bare monoclinic-phase HfO2 (001) substrate, surface Hf atom (bonded to 5 O, and to Cl of the adsorbate; 0.9 Å below the adsorbate-free surface's top heavy atom; one of 2 alike) beside reacted TiCl4 (split into Cl3Ti (on Hf and O) and Cl (on Hf)), surface coverage 0.95 nm⁻² by HSE06 ΔSCF on r2SCAN+rVV10 geometries (remark: its lab check passed, but had no case like this; the surface is metastable, as it has a lower form; its calibration, in a metal, may not carry over; other products may be lower; less sure for a transition metal in a compound) → BE(Hf 4f7/2) relative to E_vac of the surface prior to adsorption (single-line experimental calibration) 21.96 eV